Simulation summary

V<sub>3</sub>LiOF<sub>11</sub> in P2<sub>1</sub> / r2SCAN+U+rVV10 / distance to the convex hull 32 meV/atom / ρ<sub>calc</sub> 3.39 g/cc